Computed values

Compound, Symmetry, Theory, m_e* [m_0]
B1 Cu2 In1 Se4, I-4, SG4, 0.08